Calculated properties

compound; space group; functional; result
Ca5CuO6; C2/m; r2SCAN+U; "Vzz(Cu) 20.3 ×10²¹ V/m²; η of the EFG at Cu 0.04; Cu quadrupolar coupling constant CQ (absolute value) 108 MHz; highest NQR transition frequency for Cu 53.9 MHz"
NaCuUTe3; Cmcm; r2SCAN+rVV10; "Vzz(Na) -0.25 ×10²¹ V/m²; η of the EFG at Na 0.03; Na quadrupolar coupling constant CQ (absolute value) 0.631 MHz; highest NQR transition frequency for Na 0.315 MHz; Vzz(Cu) -0.42 ×10²¹ V/m²; η of the EFG at Cu 0.46"
Y2IrSn; P4/mmm; r2SCAN meta-GGA; "Vzz(Y) -0.95 ×10²¹ V/m²; η of the EFG at Y 0.00; Vzz(Sn) -18.5 ×10²¹ V/m²; η of the EFG at Sn 0.00"
La2HfIn9; P4/mmm; r2SCAN meta-GGA; "Vzz(La) 3.04 ×10²¹ V/m²; η of the EFG at La 0.00; La quadrupolar coupling constant CQ (absolute value) 15.1 MHz; highest NQR transition frequency for La 3.24 MHz; Vzz(Hf) -10.9 ×10²¹ V/m²; η of the EFG at Hf 0.00"
Y2AlSn2; Immm; r2SCAN meta-GGA; "Vzz(Sn) 16.6 ×10²¹ V/m²; η of the EFG at Sn 0.92"
CuMnTe3; P-1; r2SCAN meta-GGA; "Vzz(Cu) -2.22 ×10²¹ V/m²; η of the EFG at Cu 0.37; Cu quadrupolar coupling constant CQ (absolute value) 11.8 MHz; highest NQR transition frequency for Cu 6.03 MHz; Vzz(Mn) -1.17 ×10²¹ V/m²; η of the EFG at Mn 0.61"
MgRuP; Pnma; r2SCAN meta-GGA; "Vzz(Mg) -1.08 ×10²¹ V/m²; η of the EFG at Mg 0.10; Mg quadrupolar coupling constant CQ (absolute value) 5.18 MHz; highest NQR transition frequency for Mg 1.55 MHz; Vzz(Ru) -2.73 ×10²¹ V/m²; η of the EFG at Ru 0.62"
YCu2Al2; I4/mmm; r2SCAN meta-GGA; "Vzz(Y) 4.55 ×10²¹ V/m²; η of the EFG at Y 0.00; Vzz(Cu) -0.37 ×10²¹ V/m²; η of the EFG at Cu 0.00; Cu quadrupolar coupling constant CQ (absolute value) 1.95 MHz; highest NQR transition frequency for Cu 0.973 MHz"